Calculated properties

crystal, symmetry, case, method, remark, result
tetragonal Cd₄SeTe₄Zn, "I-4m2, tetragonal", -, r2SCAN+SOC, -, hole mass (harmonic mean over directions) 0.174 m_e
monoclinic Mg₂HfO₄ (magnesium hafnium oxide), "C2/m, monoclinic", -1.5% equibiaxial strain in (100), r2SCAN50, -, calculated band gap 8.86 eV
Ru2IrNi2Al5, P4mm, -, PBEsol, -, resistivity at 300 K 12.7 μΩ cm
monoclinic Mg₂Se₃TeZn₂, "Pm, monoclinic", -, PBEsol, without LO-TO splitting, top optical phonon 302 cm⁻¹
tetragonal Ca-Mg-Pt compound CaMg₂Pt₃, "P4/mmm, tetragonal", -, PET-OMat-S (machine-learned potential), -, volume 17.4 Å³ per atom
orthorhombic Fr₂K₆SeTe₃, "Fmm2, orthorhombic", -, PET-MAD-S 1.6 (machine-learned potential), -, energy of formation -1.19 eV per atom
trigonal Sn₃Bi₂Se₆ (tin bismuth selenide), "P-31m, trigonal", -, PET-OMAD-S (machine-learned potential), -, bulk modulus 40 GPa
monoclinic YIn₄GaN₆ (yttrium indium gallium nitride), "C2/m, monoclinic", at the lattice parameters of ScIn₄GaN₆, RS-DDH, -, calculated smallest direct gap 1.294 eV